Formula	Symmetry	System	Functional	Energy of formation [eV]
LaTaO4	Cmc21	neutral O vacancy, O-rich	r2SCAN	6.47